Simulation summary

| formula | symmetry | case | method | result |
|---|---|---|---|---|
| ZrS2Br2 | C2/m | -1% biaxial strain in the (001) plane | r²SCAN+D3(BJ) | cell volume per atom 26 Å³ per atom |
| Zr2AuZn | P4mm | - | AM05 | cell volume per atom 19 Å³ per atom |
| Rb2MgZnSTe2 | Cm | - | r2SCAN | average nearest-neighbor distance at the 2-coordinate Rb site 3.286 Å |
| Sc4AsSb3 | Cmmm | - | PBEsol | cell volume per atom 23 Å³ per atom |